With r²SCAN, we obtain for Te4 Y5 Zn1 [I4/m] a crystallographic density Dx of 5.88 g cm⁻³, an energy relative to competing phases of 17 meV per atom, a cohesive energy of 4.46 eV per atom and a DOS at EF of 0.32 per eV per atom.